First-principles data

According to Boltzmann equation in r²SCAN, with Cd's mass set to 24.3, Mg4CdTe5 in P3m1 (temperature: 300, mass of: Cd, mass: 24.3) has a r2SCAN BTE 4ph share of heat-carrying phonon scattering at T = 300 K with mass substitution on one element of 18.0 %, a κ-weighted median phonon MFP at 300 K with mass substitution on one element (Boltzmann transport, r2SCAN meta-GGA) of 132.5 nm, a r2SCAN phonon thermal conductivity in the a direction at 300 K from Boltzmann transport theory with one element's mass artificially altered of 10.68 W/(m K), a κL along b at 300 K (r2SCAN, phonon BTE, modified mass for one element) of 10.68 W/(m K) and a κph ∥ c (300 K, phonon BTE, DFT-r2SCAN, modified mass for one element) of 9.59 W/(m K).

At the r2SCAN meta-GGA level, magnesium ruthenium oxide (MgRuO4) in P21/c shows a total magnetic moment per atom of 0.0 μ_B/atom.

At the the Bethe-Salpeter equation for an X-ray absorption spectrum (on r²SCAN's bands) level, Tb2CF2 in P-3m1 shows a σ_abs at the first C K-edge XAS peak (BSE) of 2.40 Mb.

According to HSE06 hybrid DFT, Sc3O4Br in Cmcm has a calculated Eg (direct) of 5.75 eV.

At the r2SCAN meta-GGA level, lutetium molybdenum oxide (LuMoO4) in P-1 shows a V/N of 12 Å³/atom.

According to HSE06 hybrid DFT, Mg2TeO5 in C2/c has a total magnetic moment per atom of 0.0 μ_B/atom.

According to r2SCAN meta-GGA, yttrium molybdenum boride (YMoB4) in Pbam has a r2SCAN electronic dielectric constant of 30.06.

At the HSE06 hybrid DFT level, TaSbO5 in C2/c shows a calculated band-gap energy of 4.5 eV.